DFT results

* CdHgS2 [R3m], (11-20) surface, 8.3 Å film: DFT (r2SCAN) mean distance to the nearest neighbour 2.487 Å, distance between the film's outermost nuclei 6.750 Å, shortest distance between two atoms 2.479 Å
* perovskite CdSnO₃, Ge_Sn, 1/8 substitution: DFT (r2SCAN) lattice constant a 5.565 Å, lattice constant b 7.851 Å, lattice constant c 5.444 Å, mean distance from the doped site to its 6 nearest neighbours 1.943 Å, change in volume per atom -1.862 %